Calculations on the reaction NH2NH* → NH2N* + H* on Ru(10-15) with optB88-vdW//rev-vdW-DF2 (remark: the same calculation in rev-vdW-DF2 missed its lab check) yield an activation barrier from the adsorbed reactant of 1.23 eV.